Calculated properties

When Na substituting for Zr (8-fold site) in ZrNiCuAl [P-6m2] (1 in 8) is calculated with r2SCAN, the substitution energy is 2.5 eV.

When the Cd_{In} defect in trigonal Ga₄In₂As₃Sb₃ [P31m] (1-in-6 replacement) is calculated with PBEsol, the substitution energy is 0.4 eV.

When Ge substituting for Si (next to 5 Ni and 4 Pt) in PtNi3Si2 [P4mm] (1 in 8) is calculated with r2SCAN, the substitution energy is 0.8 eV.

We ran r2SCAN on the Si_{Ge} defect (next to 4 Ir and 5 Ni) in orthorhombic Ni₃IrGe₂ [Pmc2₁] (1-in-8 replacement) and found that its substitution energy is -1.0 eV.

When the Pt_{Cu} defect in cubic CuBC₄N₄ (copper(I) tetracyanoborate) [P4̄3m] (1-in-4 replacement) is calculated with r2SCAN, the substitution energy is 2.7 eV.

When Pb substituting for Al (next to 6 Al, 4 Co and 4 Cu) in CoNi2Cu2Al5 [P4mm] (1 in 20) is calculated with PBEsol, the substitution energy is 3.0 eV.

We ran HSE06 on Mg substituting for Be in K2SrBe2F8 [R-3m] (1 in 8) and found that its substitution energy is 0.6 eV.

We ran HSE06 on the I_{S} defect in roquesite (copper indium sulfide) (1-in-16 replacement) (remark: doubtful: it includes the strain energy of another functional's geometry) and found that its substitution energy is 2.0 eV.

When the Y_{Sn} defect in diamond cubic tin (1-in-32 replacement) is calculated with HSE06 (remark: doubtful), the substitution energy is 0.9 eV.

When the Cd_{Cu} defect in tetragonal SnHgCu₂Te₄ [I4̄2m] (1-in-8 replacement) is calculated with r2SCAN+rVV10, the substitution energy is -0.2 eV.

We ran WC on Pt substituting for Al in purple plague (AuAl2) [Fm-3m] (1 in 16) (remark: doubtful: it includes the strain energy of another functional's geometry) and found that its substitution energy is 0.8 eV.

When Sb substituting for Si (4-fold site) in La2Pd4AgSi3 [P-4m2] (1 in 12) is calculated with MACE-MPA-0 (machine-learned potential), the substitution energy is -0.5 eV.

When the Se_{B} defect in orthorhombic TiB (titanium monoboride) [Pnma] (1-in-16 replacement) is calculated with r2SCAN+SOC (remark: doubtful: it includes the strain energy of another functional's geometry), the substitution energy is 1.4 eV.

When a vanadium-on-Si substitution in orthorhombic magnesium silicon nitride [Pna2₁] (1-in-8 replacement) is calculated with r2SCAN, the substitution energy is 1.6 eV.

We ran MS2 on Cl substituting for C in Mo4InGeC2 [P-6m2] (1 in 8) (remark: doubtful: it includes the strain energy of another functional's geometry) and found that its substitution energy is 3.0 eV.

When the Cd_{In} defect (4-fold site) in orthorhombic In₃Zn₄La₂Mg [C222] (1-in-9 replacement) is calculated with PBEsol, the substitution energy is 0.4 eV.

When Zn substituting for Al in C11b Cr2Al [I4/mmm] (1 in 9) is calculated with vdW-DF3-opt2, the substitution energy is 0.8 eV.

When the Ti_{Sc} defect in triclinic In₄Sc₄Y₅ [P1̄] (1-in-8 replacement) is calculated with PET-OMAD-S (machine-learned potential), the substitution energy is 0.5 eV.

When the P_{O} defect (next to 2 Ir) in pyrochlore yttrium iridate (1-in-28 replacement) is calculated with PBEsol, the substitution energy is 4.5 eV.

We ran PBEsol on the Ca_{Ga} defect in wurtzite gallium(III) nitride (1-in-18 replacement) and found that its substitution energy is 1.9 eV.

When Mo substituting for Ta in TaFeAs [Pnma] (1 in 8) is calculated with PET-OMat-S (machine-learned potential), the substitution energy is 0.7 eV.

We ran LDA on the In_{Sn} defect (site 2 of 5) in monoclinic Sn₅Ge₈Si [Cm] (1-in-15 replacement) and found that its substitution energy is 0.4 eV.

We ran PET-OMat-S (machine-learned potential) on the Ga_{Sn} defect (5-fold site) in orthorhombic Sn₃Rh₄Sr₂Sb [C222] (1-in-9 replacement) and found that its substitution energy is 0.1 eV.

We ran MACE-MPA-0 (machine-learned potential) on the Fe_{Mo} defect in D019 Ir₃Mo (1-in-6 replacement) and found that its substitution energy is 1.2 eV.

When the Cu_{Pt} defect in A15 PtV₃ [Pm3̄n] (1-in-8 replacement) is calculated with HSE06 (remark: doubtful: it includes the strain energy of another functional's geometry), the substitution energy is 2.5 eV.

We ran TM on the Hg_{Cu} defect in orthorhombic Cu₂CaO₄ [Pmna] (1-in-8 replacement) (remark: doubtful: it includes the strain energy of another functional's geometry) and found that its substitution energy is 1.7 eV.

We ran HSE06 on the Pt_{Hf} defect in rock-salt hafnium mononitride (1-in-16 replacement) (remark: doubtful) and found that its substitution energy is 4.7 eV.

When Y substituting for Hf in ScHfP2 [I41/amd] (1 in 8) is calculated with r2SCAN+SOC, the substitution energy is -0.8 eV.

When the Al_{Si} defect (next to 2 Ge and 8 W) in monoclinic ordered W₅Ge₀.₅Si₂.₅ [C2] (1-in-10 replacement) is calculated with PBEsol, the substitution energy is 0.4 eV.

We ran HSE06 on the Cd_{In} defect (13-fold site) in rhombohedral Sn₆GaIn₈ [R3̄] (1-in-16 replacement) and found that its substitution energy is 0.0 eV.

We ran SCAN+rVV10 on the Ta_{In} defect (6-fold site) in trigonal In₃Pt₂ [P3̄m1] (1-in-18 replacement) (remark: doubtful: it includes the strain energy of another functional's geometry) and found that its substitution energy is 0.9 eV.

When the O_{N} defect (next to 4 Ge) in rhombohedral HfGe₅N₈ [R3̄m] (1-in-16 replacement) is calculated with r2SCAN+D3(BJ), the substitution energy is -1.3 eV.